the Mn-decorated (001) Σ5 twist GB in BCC Mo (sitting substitutionally on Mo positions, solute excess counted as 1.01 solute atoms per nm²) was studied in DFT-r2SCAN, where its shortest Mn-Mo distance equals 2.47 Å, its Bader charge of the Mn solute equals 0.03 e and its expansion normal to the boundary, relative to the clean one equals -0.03 Å.